Computed values

With rev-vdW-DF2, we obtain for gaseous ZnC14H24N2S4, the monomer of Zn2(C7H12NS2)4 (C7H12NS2 has SMILES S=C([S-])N1CCCCCC1) (from the crystal with space group P21/c, 2 formula units per primitive cell) an electric dipole moment of 0.75 D. With r²SCAN, we obtain for cubic Ga₂LiRu [Fm3̄m] (remark: not checked against measurements) an EPC constant λ of 0.841, an electron–phonon transport coupling parameter of 0.909 and a logarithmically averaged phonon energy ħω_log of 9.41 meV. With r2SCAN+rVV10, we obtain for the reaction Ru(EtCp)2 → C14H17Ru* + H* (by C-H scission; Ru(EtCp)2 = bis(ethylcyclopentadienyl)ruthenium) at a full inhibitor layer of acetylacetone (enol) (bound by Hacac → C5H7O2* + ½ H2; 3.3 per nm²) on clean molybdenum (110) surface (in-plane cell area 1.54 nm²) a net Bader charge of the reacting C atom at the TS of -0.19 e and a net Bader charge of the reacting H atom at the TS of -0.17 e. With transition-state theory on RPBE with PBEsol's prefactor, we obtain for a single Pd atom adsorbed on Pt(110) (remark: the same calculation in r2SCAN+rVV10 missed its lab check on barriers) a hopping rate per path in the second easiest direction at 25 °C of 4.6e-07 s⁻¹, a hopping rate per path in the second easiest direction at 100 °C of 0.0027 s⁻¹, a hopping rate per path in the second easiest direction at 250 °C of 55 s⁻¹ and a hopping rate per path in the second easiest direction at 400 °C of 13000 s⁻¹. With scalar-relativistic r2SCAN, we obtain for the isolated neutral Re–Au diatomic system (lowest electronic state found, classical scattering, repulsive part of the potential, vs. center-of-mass energy) (remark: not checked against measurements) a diffusion cross section at 100 eV of 5.53 Å², a diffusion cross section at 300 eV of 3.71 Å², a diffusion cross section at 1000 eV of 2.24 Å² and a diffusion cross section at 3000 eV of 1.32 Å². Calculations on the Al(CH₃)₃Cl* fragmentation step giving Al(CH₃)₂Cl* + CH₃* on a RhAl(110) slab with an Al/Rh mixed termination with harmonic transition-state theory on rev-vdW-DF2 (remark: this method missed its lab check on barriers; a pose with a barely broken bond is lower) yield a log10(k_f/s⁻¹) at 200 °C of 11.0, a log10(k_f/s⁻¹) at 300 °C of 11.3 and a log10(k_f/s⁻¹) at 400 °C of 11.5. Calculations on the band of the rock of CH3 bonded to O (mixed with the bend of NH bonded to two Si; 7 modes per cell) at the reacting site after the step N-H* + Hf(OMe)4 → N-Hf(OMe)3* + MeOH on β-Si₃N₄(0001) functionalized with NH₂ at 6.0/nm² and NH at 6.0/nm² (1.5 nm² per periodic cell) with rev-vdW-DF2 (remark: such values missed their lab check in r2SCAN+rVV10; the product may have lower forms) yield an intensity-weighted ⟨ν̃_harm⟩ of 1145 1/cm. Calculations on the reaction Zr-O + NH3 → Zr-NH2 + H-O of one molecule with one Zr-O bond in vitreous ZrO₂ (at one 2.03 Å bond picked for a low transition state, with the attacked Zr bonded to 7 O, and the leaving O to 3 Zr at angles of 106° and 110° to the bond, before the molecule comes) with r2SCAN+rVV10 (remark: a learned potential made the glass) yield a Bader charge on Zr at the site of attack of 2.66 e and a net Bader charge on the departing O of -1.26 e.